Calculated properties

derived from HSE06, and from the study of self-trapping (r2SCAN, with the carrier's self-interaction removed), with any spin-orbit correction run on CsNaO3Ti in Cmcm, No. 63 finished: calculated band gap, with any spin-orbit shift, less the depth of the self-trapped electron's level = 3.71 eV